DFT results

Formula  Symmetry  System  Theory  Remark  Energy of the highest saddle above the substitutional guest [eV]
hexagonal Hf  P6₃/mmc, No. 194  Cr diffusing interstitially  PBEsol on r²SCAN geometries  the same calculation in r2SCAN missed its lab check  1.40
cubic Nb  Im3̄m, No. 229  Li diffusing interstitially  PBEsol on r²SCAN geometries  the same calculation in r2SCAN missed its lab check  2.22